crystal; space group; theory; result
Ba5Ga2Sb; #140; r2SCAN; "Ba 5d PDOS at EF (states/eV/Ba atom) 0.42; Ga 4s PDOS at EF (states/eV/Ga atom) 0.018; Ga 4p PDOS at EF (states/eV/Ga atom) 0.50; Sb 5s PDOS at EF (states/eV/Sb atom) 0.003; Sb 5p PDOS at EF (states/eV/Sb atom) 0.049"
BaSr3Ir; Pmn21; r²SCAN+rVV10; "Ba 5d PDOS at EF (states/eV/Ba atom) 0.77; Sr 4d PDOS at EF (states/eV/Sr atom) 0.51; Ir 5d PDOS at EF (states/eV/Ir atom) 0.14"
Hf2Zr4Ti; #12; r2SCAN; "Hf 5d PDOS at EF (states/eV/Hf atom) 1.11; Zr 4d PDOS at EF (states/eV/Zr atom) 1.12; Ti 3d PDOS at EF (states/eV/Ti atom) 1.42"
MnRh2Pt; #119; r2SCAN; "Mn 3d PDOS at EF (states/eV/Mn atom) 0.29; Rh 4d PDOS at EF (states/eV/Rh atom) 0.99; Pt 5d PDOS at EF (states/eV/Pt atom) 0.55"
EuZn2P2; #164; r2SCAN; "Eu 5d PDOS at EF (states/eV/Eu atom) 0.14; Eu 4f PDOS at EF (states/eV/Eu atom) 0.37; Zn 3d PDOS at EF (states/eV/Zn atom) 0.003; P 3p PDOS at EF (states/eV/P atom) 0.046"
CaLa2Ir9; #166; r2SCAN; "Ca 3d PDOS at EF (states/eV/Ca atom) 0.22; La 5d PDOS at EF (states/eV/La atom) 0.21; La 4f PDOS at EF (states/eV/La atom) 0.048; Ir 5d PDOS at EF (states/eV/Ir atom) 0.83"
TiMo; #65; r2SCAN; "Ti 3d PDOS at EF (states/eV/Ti atom) 1.22; Mo 4d PDOS at EF (states/eV/Mo atom) 0.64"
BaIrGa; #129; r²SCAN+rVV10; "Ba 5d PDOS at EF (states/eV/Ba atom) 0.13; Ir 5d PDOS at EF (states/eV/Ir atom) 0.048; Ga 4s PDOS at EF (states/eV/Ga atom) 0.002; Ga 4p PDOS at EF (states/eV/Ga atom) 0.054"